δ′-niobium nitride by r²SCAN-L -> density of states within about 0.2 eV of the Fermi energy 0.193 states/eV per atom, average vF 4.228 10⁵ m/s
Co2Ag3 [R-3m] by HSE06 (remark: doubtful: it relaxed to a cell whose proportions differ from the given one's by over 8%) -> density of states within about 0.2 eV of the Fermi energy 0.273 states/eV per atom, spin polarization P close to the Fermi level -14.07 %, maximum local spin moment 1.984 Bohr magnetons